Tl₂PbCuF₆ (space group P1̄) by r²SCAN → electron effective mass at 2° from the b axis 4.0 m0
ScRuPtGa (space group F4̄3m) by HSE → computed band-gap energy (incl. SOC) 0.00 eV